First-principles data

Within HISS, the point defect Fe_i in α-quartz silicon dioxide (P3221, No. 154) (total magnetic moment 3 μB for q = -1 and 2 μB for q = -2, metastable configuration at q = -1) is found to have a generalized coordinate change ΔQ, charge states -1/-2 of 5.29 amu^½ Å and a ΔR_max between charge states -1 and -2 of 0.50 Å.